{"formula": "fcc Ir Σ3(111)[11̄0] symmetric tilt GB (coherent twin) with Sn solute", "case": "substitutional at Ir site, 3.12 solute atoms/nm²", "xc": "r2SCAN + Landauer transport", "remark": "this method missed its lab check on pure metals' clean boundaries; may not be converged", "specific resistance added to the clean boundary's [fΩ m²]": 0.26, "specific resistance [fΩ m²]": 0.358, "mean electron reflection probability [%]": 40.3, "Landauer conductance per area [×10¹⁵ S/m²]": 1.127}
{"formula": "Sn at the Σ = 5 (310)[001] symmetric tilt grain boundary in bcc W", "case": "substitutional at W site, 1.26 solute atoms/nm²", "xc": "PBEsol + Landauer transport", "remark": "the same calculation in r2SCAN missed its lab check on pure metals' clean boundaries; may not be converged", "specific resistance added to the clean boundary's [fΩ m²]": 0.2, "specific resistance [fΩ m²]": 1.23, "mean electron reflection probability [%]": 54.0, "Landauer conductance per area [×10¹⁵ S/m²]": 0.4383}